trigonal calcium tin telluride (CaSn2Te3) (No. 164) by DFT (PBEsol) -> Debye temperature derived from elastic moduli 223.1 K
FeCo2Pb (Fm-3m) by BEEF-vdW -> Debye temperature derived from elastic moduli 270.0 K